Formula  Space group  Theory  Remark  Energy of mixing from BaTeSe2 and BaTeS2 in the P4mm structure [meV/atom]
BaTeSeS  Pmm2, No. 25  r2SCAN-L  doubtful: it includes the strain energy of another functional's geometry  13.54